Calculated properties

Q: What does rev-vdW-DF2 give for CH<sub>3</sub>C(CH)OH on Ru(0001) (remark: this method missed its lab check)?
A: The ΔE<sub>form</sub> with CH<sub>4</sub>, H<sub>2</sub>O and H<sub>2</sub> gases as the energy reference is 1.99 eV.